{"formula": "clean TiC(100) surface", "case": "ordered monolayer of the amine C12H27N (R-NH2 → RNH2*, R = dodecyl), coverage 4.29 molecules nm⁻², 2 per surface cell", "xc": "r²SCAN+rVV10 on rev-vdW-DF2 geometries", "remark": "not checked against measurements", "reaction energy per molecule (from the uncoated surface and the gas, negative if favourable) [eV]": -1.81, "work function of the uncoated surface [eV]": 4.55}
{"formula": "Ge(100)(2×1) with 0.5 ML OH and 0.5 ML H paired on each dimer, with OH confined to one side of the row", "case": "surface O atom (bonded to H, and to Si of the adsorbate; donating an H bond to O; 0.2 Å above the adsorbate-free surface's top heavy atom) beside reacted SiHCl3 (split into Cl3HOSi (with OH from the slab, with no bond to the surface) and H (on Ge)), θ = 0.78 nm⁻²", "xc": "r²SCAN+rVV10", "remark": "other products may be lower", "bond length O-H [Å]": 1.00, "bond length O-Si (to the adsorbate) [Å]": 1.60, "hydrogen-bond length from H to its acceptor (donated to O) [Å]": 1.62}
{"formula": "amorphous In-Ga-Zn oxide (In:Ga:Zn = 3:2:1)", "case": "In atom (bonded to 6 O at 2.07 to 2.35 Å), defect-free, quenched sample 4", "xc": "LAK on r²SCAN geometries", "remark": "such values missed their lab check, which had only other elements; a learned potential made the glass", "quadrupole coupling C_Q of ¹¹⁵In [MHz]": 216}
{"formula": "amorphous indium zinc oxide with an atomic In:Zn ratio of 1:2", "case": "O atom (bonded to 2 In and 2 Zn; 2.76 Å from the defect) at interstitial H (charge +1; as a hydroxyl; nearest metals Zn at 2.2 Å, In at 2.5 Å, In at 2.7 Å, Zn at 2.8 Å and Zn at 2.9 Å)", "xc": "LAK on r²SCAN geometries", "remark": "such values missed their lab check; a learned potential made the glass", "quadrupole coupling C_Q of ¹⁷O [MHz]": 2.73}
{"formula": "the aqueous cleavage of the Si-O bond of Si(CH2OH)(OH)2-OSiH3 (a cluster model of a low-k film or a silane's monolayer) by water", "case": "3 further explicit waters, in pure water, associative path", "xc": "PBE0-D3(BJ)/SMD//B3LYP-D4", "remark": "this method missed its lab check", "Gibbs energy of the reactant complex relative to the separated reactants (25 °C) [kJ/mol]": 3.2, "Gibbs energy of the intermediate relative to the separated reactants (adduct, 25 °C) [kJ/mol]": 73.6, "Gibbs energy of the product complex relative to the separated reactants (25 °C) [kJ/mol]": 17.4}
{"formula": "reaction MoO2(acac)2(g) + 11/2 O2(g) → Mo(s) + 10 CO(g) + 7 H2O(g)", "case": "acac: acetylacetonate", "xc": "ωB97M(2) with measured sublimation enthalpies", "remark": "the same calculation in ωB97M-V missed its lab check", "reaction enthalpy at 298 K [eV]": -15.36}
{"formula": "tantalum metal", "sg": "Im-3m, #229", "case": "Rh in solid solution", "xc": "optB86b-vdW on r²SCAN geometries", "remark": "the same calculation in r2SCAN missed its lab check", "equilibrium activation energy of diffusion as an interstitial, from its most stable site [eV]": 4.31}
{"formula": "B1 zirconium mononitride", "case": "Pd_Zr defect", "xc": "PBEsol", "remark": "not checked against measurements", "lowest principal value of the elastic dipole (positive if it expands the crystal) [eV]": 2.3, "middle principal value of the elastic dipole (positive if it expands the crystal) [eV]": 3.3, "highest principal value of the elastic dipole (positive if it expands the crystal) [eV]": 6.1}
{"formula": "gas-phase reaction Zn(C2H5)(OH) + H2O → Zn(OH)2 + C2H6", "xc": "ωB97X-D3(BJ)", "reaction entropy at 298 K and 1 bar [J/(mol K)]": -11.4, "zero-point contribution to the reaction enthalpy [kJ/mol]": 4.5}
{"formula": "an extra Pd atom in amorphous Hf41Si11N48", "case": "relaxed from the largest voids, mean over sites", "xc": "PBEsol on r²SCAN geometries", "remark": "the same calculation in r2SCAN missed its lab check; a learned potential made the glass; single hops understate the barrier to diffusion", "barrier of the easiest single hop [eV]": 1.37, "solution energy at the easiest hop's saddle (against bulk Pd) [eV]": 0.76}
{"formula": "first intermediate in the aqueous cleavage of the Ge-O bond of Ge(OH)F2-OSiH3 (a cluster model of SiGe's oxide) by H2O2 (keeping its O-O bond)", "case": "3 further explicit waters, etchant at 1 mol/L, associative path; at this point: adduct", "xc": "B3LYP-D4/C-PCM", "Ge-O distance (bond to the leaving group) [Å]": 1.781}
{"formula": "iridium", "sg": "Fm-3m, #225", "case": "(111) cleavage through a layer of substitutional Re on Ir sites, 3.91 Re atoms/nm² (1 per 4 primitive surface cells), charge-neutral supercell, cleaved between atomic layers 2.22 Å apart", "xc": "r²SCAN+rVV10 on r²SCAN geometries", "remark": "the same calculation in r2SCAN missed its lab check", "change in the relaxed work of separation per Re atom (its segregation energy from the crystal to the new surface, negative if it embrittles) [eV]": 0.38, "relative change in the relaxed work of separation (from the pure crystal's) [%]": 4.0}
{"formula": "MgZnO2 (Pmc21) with In on 12.5% of the Mg sites (2.6×10²¹ cm⁻³)", "case": "ordered alloy, periodic array of neutral dopants, at the undoped r2SCAN lattice, no spin-orbit coupling", "xc": "TASK on r²SCAN geometries", "remark": "the same calculation in HSE06 missed its lab check", "optical effective mass along a (undoped host with as many electrons in rigid bands) [m_e]": 0.585, "optical effective mass along b (undoped host with as many electrons in rigid bands) [m_e]": 0.621, "optical effective mass along c (undoped host with as many electrons in rigid bands) [m_e]": 0.593}
{"formula": "a regular Si-Si bond with added H near the interface of SiO2 on relaxed Si0.5Ge0.5(001)", "case": "0.7 Å into the Si0.5Ge0.5 from interface 2", "xc": "r²SCAN", "remark": "one site in one model; a metastable level in HSE06; the passivant doesn't stay bonded at the defect; the same calculation in HSE06 missed its lab check", "transition level above valence band of Si0.5Ge0.5 (0/-1) [eV]": 0.32}
{"formula": "amorphous InGaZnO_x (In/Ga/Zn molar ratio 4/1/1)", "case": "O atom (bonded to 4 In at 2.13 to 2.32 Å), undefected host, quenched structure no. 7", "xc": "r²SCAN with semicore states", "remark": "such values missed their lab check; a learned potential made the glass", "quadrupole coupling C_Q of ¹⁷O [MHz]": 2.27}
{"formula": "amorphous InGaZnO_x (In/Ga/Zn molar ratio 3/1/1)", "case": "Ga atom (neighbours O at 1.80, 1.84, 1.87 and 1.92 Å; nearest metal Zn at 2.91 Å; 5.99 Å from the defect) at an O vacancy holding one H (charge 0; as H on metal; the missing O was bonded to 2 In and 2 Zn; nearest metals Zn at 1.8 Å, In at 2.1 Å, Zn at 2.5 Å, In at 2.5 Å and Zn at 3.7 Å)", "xc": "HSE06 on r²SCAN geometries", "remark": "a learned potential made the glass; it may ionize in a larger cell; this form is never the stable one in HSE06", "net s spin on the atom (in its PAW sphere) [electrons]": 0.007, "net p spin on the atom (in its PAW sphere) [electrons]": 0.005, "net d spin on the atom (in its PAW sphere) [electrons]": 0.001}
{"formula": "ZrBr4/AlI3/H2 thermal ALD of ZrAl3 on Al-terminated D0₂₃ ZrAl3(110)", "case": "doses: 10 Pa for 2 s then 100 Pa for 10 s then 100 Pa for 10 s, with 5 s purges", "xc": "a mean-field microkinetic model on rev-vdW-DF2 (worse than guessing on published processes)", "remark": "this model missed its lab check; saturation is unsure, as dense layers rebuild the surface; etching; that may be false, as this functional puts deposition too far uphill", "net Al growth per cycle (300 °C) [atoms/nm²]": -0.90, "net Zr growth per cycle (300 °C) [atoms/nm²]": -0.30}
{"formula": "4H-SiC (P63mc) with Zn on 1.56% of the Si sites (7.6×10²⁰ cm⁻³)", "case": "periodic array of neutral dopants, site beside 4 C (hexagonal), at the undoped r2SCAN lattice, site symmetry 3m, no spin-orbit coupling", "xc": "HSE06 on r²SCAN geometries", "remark": "not checked against measurements; another form is close in energy, and other methods may prefer it", "shift of the conduction band edge on doping (aligned at the host's cores) [eV]": 0.070, "spectral weight kept by the conduction band edge [%]": 98, "share of the conduction band edge on Zn [%]": 0.5, "spin splitting of the conduction band edge (minority minus majority) [eV]": 0.012}
{"formula": "HfSiO4", "sg": "I41/amd", "case": "La on Hf's site next to P on Si's site, charge 0, atom: O with 1 P at 1.53 Å, 1 Hf at 2.24 Å and 1 La at 2.51 Å, 1.5 Å from the defect", "xc": "r²SCAN ΔSCF", "remark": "such values missed their lab check", "core-level O 1s binding-energy shift (relative to the perfect crystal) [eV]": 0.87, "initial-state part of the O 1s shift (relative to the perfect crystal) [eV]": 0.67, "final-state (screening) part of the O 1s shift (relative to the perfect crystal) [eV]": 0.20}
{"formula": "gaseous C6H5F", "case": "name: fluorobenzene", "xc": "G0W0@ωB97X-D3(BJ)//ωB97X-D3(BJ)", "binding energy of occupied level 7 (counted from the highest, with levels of like energy grouped) [eV]": 15.1, "binding energy of occupied level 8 (counted from the highest, with levels of like energy grouped) [eV]": 15.5, "binding energy of occupied level 9 (counted from the highest, with levels of like energy grouped) [eV]": 16.2, "binding energy of occupied level 10 (counted from the highest, with levels of like energy grouped) [eV]": 16.7, "binding energy of occupied level 11 (counted from the highest, with levels of like energy grouped) [eV]": 17.0, "binding energy of occupied level 12 (counted from the highest, with levels of like energy grouped) [eV]": 18.4}
{"formula": "Al2O3 on cation-terminated In0.5Ga0.5As(001)", "case": "O atom (bonded to 2 Al at 1.71 to 2.11 Å and 1 Ga at 1.88 Å; 1.4 Å from the defect's centre; 0.8 Å into the amorphous Al2O3 from the interface) at an O vacancy (charge 0; at the interface) in a stack", "xc": "HSE06 ΔSCF", "remark": "atoms' shifts narrowly missed their lab check; one small model of the interface; the alloy is an ordered stand-in; includes a wider rearrangement of the stack; its carriers may lie in a trap of the stack's own; atoms move off their sites", "core-level O 1s binding-energy shift (relative to the mean line inside the amorphous Al2O3 without the defect) [eV]": -1.04}
{"formula": "aluminum nitride", "sg": "P63mc, #186", "case": "Al-site Mg at a full basal ⟨a⟩ screw dislocation, Burgers vector 1/3⟨11-20⟩, line along ⟨11-20⟩, core structure: shuffle set, in the middle of a six-membered ring, one defect per 12.4 Å of line", "xc": "HSE06 on r²SCAN geometries", "remark": "not checked against measurements", "most stable charge state (at the core, Fermi level at mid-gap) [e]": -1, "most stable charge state (in the bulk, Fermi level at mid-gap) [e]": -1, "transition level above the bulk valence band (+1/0, at the core) [eV]": 0.62, "transition level above the bulk valence band (0/-1, at the core) [eV]": 1.16, "transition level above the bulk valence band (0/-1, in the bulk) [eV]": 0.61}
{"formula": "gaseous VMe2", "case": "name: dimethylvanadium", "xc": "G0W0@ωB97X-D3(BJ)//ωB97X-D3(BJ)", "remark": "not checked against measurements", "binding energy of occupied level 1 (counted from the highest, with levels of like energy grouped) [eV]": 7.9, "binding energy of occupied level 2 (counted from the highest, with levels of like energy grouped) [eV]": 8.2, "binding energy of occupied level 3 (counted from the highest, with levels of like energy grouped) [eV]": 8.3, "binding energy of occupied level 4 (counted from the highest, with levels of like energy grouped) [eV]": 8.9, "binding energy of occupied level 5 (counted from the highest, with levels of like energy grouped) [eV]": 9.1, "binding energy of occupied level 6 (counted from the highest, with levels of like energy grouped) [eV]": 9.8}
{"formula": "bare Cu(100) substrate", "case": "ordered monolayer of the carboxylic acid C13H23F3O2 (R-COOH → RCOO* + ½ H2, R = 12,12,12-trifluorododecyl), coverage 3.94 molecules nm⁻², 1 per surface cell", "xc": "r²SCAN+rVV10 on rev-vdW-DF2 geometries", "remark": "not checked against measurements", "reaction energy per molecule (from the uncoated surface and the gas, negative if favourable) [eV]": -2.24, "work function of the uncoated surface [eV]": 4.66}